Calculations on Sr2CN2Cl2 (C2/m) with HSE06@PBE yield a computed E_g (direct) of 5.991 eV.